Simulation summary

r2SCAN predicts that Ti7SiO16 (#7) has a shear modulus of 99 GPa and a modulus of elasticity of 260 GPa.
r²SCAN+rVV10 gives Ag2HgSnSe3S (#8) a theoretical density of 6.27 g/cm^3, a decomposition energy (negative if stable) of 24 meV/atom and a crystal binding energy relative to isolated atoms of 2.98 eV atom⁻¹.
r2SCAN predicts that KUO3 (#221) has a calculated band gap of 1.66 eV.
r2SCAN gives La2AlTe (#63) (remark: the magnetic order is undecided) a magnetic moment of 0.00 μB per atom.
r2SCAN predicts that La2Cu2Al (#71) has a bulk modulus of 56 GPa.
TASK gives Ca3BN3 (#123) a calculated E_g^dir − E_g (TASK) of 0.04 eV.
r2SCAN predicts that the (111) surface of Sr (Fm-3m) has a surface energy σ of 0.38 J m⁻².
HSE06 predicts that diopside (CaMgSi2O6) (C2/c) has a magnetic moment of 0.00 μB per atom.
r²SCAN+rVV10 gives Cu4Zn3Ga2 (#123) a magnetic moment of 0.00 μB per atom.
LDA against the same mixture relaxed again gives MgHf3N4 (#221) (compare: mixture) a formation energy with respect to competing phases (LDA) of -21 meV/atom.
PBEsol predicts that PtAs (#164) has a formation energy from the elements of -0.34 eV atom⁻¹.
r²SCANh predicts that Zn16Si16As16P15N (C2) has a calculated E_g^SOC of 1.85 eV, a theoretical density of 4.17 g/cm^3 and a decomposition energy (negative if stable) of 40 meV/atom.
r²SCAN+rVV10 gives Ta3Te2 (#139) an elongation of the Wulff shape of 1, a flatness of the equilibrium crystal habit of 4.295, a fraction of the Wulff shape covered by the predominant {hkl} family of 66 %, an area-weighted mean surface energy from the Wulff construction of 0.55 J m⁻², an energy of formation of a 5 nm nanocrystal of -0.151 eV atom⁻¹ and an ECS sphericity of 0.67.
r2SCAN gives B in an interstitial position (B_{i}) in orthorhombic MnGeN2 (remark: with one N atom pushed out of its site, with the framework broken) a B binding energy (one added atom) of -2.84 eV.
r2SCAN predicts that HgHf4N3 (10-12) (#194) has a work function Φ of 3.23 eV.
HSE06 gives Ag7Zn(P2O7)4 (#5) (remark: the magnetic order is undecided) a magnetic moment of 0.02 μB per atom.